Calculated properties

bare (1-102) surface of α-Al2O3, etch step *OH + *OH → *O + H2O(g) (H2O forming from OH and a neighbouring OH; once the site has reacted with 2 HF), 1.22 nm² cell; r2SCAN+rVV10 (remark: not checked against measurements; the initial surface may have a lower form); reaction energy (to the separated products): 4.11 eV
the reaction N2H4* → NH2NH* + H* on Ru(0001) precovered with 11.8 F per nm², 1.02 nm² cell; RPBE//rev-vdW-DF2 (remark: not checked against measurements); reaction energy (each species adsorbed separately): 1.17 eV
adsorbate-free Y2O3(111) (bixbyite), ligand transfer O* + SO2Cl2 → O-SO2Cl* + Cl*, which hands Cl to a top Y atom (originally bonded to 5 O), 1.94 nm² cell; rev-vdW-DF2//r2SCAN+rVV10 (remark: not checked against measurements; the ligand ends on another atom); reaction energy (from the separated reactants to the product, at the best site found): -3.98 eV
the reaction AlF2* → AlF* + F* on Rh(100); optB88-vdW//rev-vdW-DF2 (remark: this method puts whole depositions too far uphill); reaction energy (each species adsorbed separately): 0.52 eV